ordered Ba0.5Sr0.5Cl2 (P4/mmm), 1 + 1 superlattice by HSE06 -> theoretical energy gap 6.36 eV
NbHfC2 (P-6m2) by MACE-MPA-0 (machine-learned potential) -> V/N 13.6 Å³/atom
SnCuLa (P63/mmc) by PBEsol -> V/N 24.1 Å³/atom
GaS (gallium(II) sulfide), ultrathin sheet, two layers, turned 180°, S over Ga by LDA -> ionization energy 6.12 eV
BN (boron nitride), ultrathin sheet, two layers, turned 180°, N over a hollow by HSE06 (remark: doubtful: the step to a band edge, which was taken from another method's bands, may not hold here) -> ionization energy 6.61 eV
TaO2F (tantalum dioxyfluoride) (P4/mmm) by PBE -> V/N 15.5 Å³/atom
ordered ZrS0.5Se1.5 (P-3m1) by GFN1-xTB (tight binding) (remark: doubtful: it relaxed to a cell whose proportions differ from the given one's by over 8%) -> V/N 23.1 Å³/atom
SnZrHf2H8 (R-3m), 1 + 1 superlattice by r2SCAN -> theoretical energy gap 0.00 eV
cubic perovskite barium titanate by PBE+U -> effective mass of electrons 0.63 m_0 [expt.: BaTiO3 (phase not stated): electron mass 10 m_e (smallest effective mass, slightly oxygen-deficient)]
ordered Ta0.5Nb0.5N (Pmm2), 2 + 2 superlattice by PBE -> effective mass of electrons 0.48 m_0
Bi2SeTe2, ultrathin sheet by PBE+D3(BJ) -> E_vac − E_CBM 4.44 eV
InTe, sheet by optB86b-vdW -> E_vac − E_CBM 4.05 eV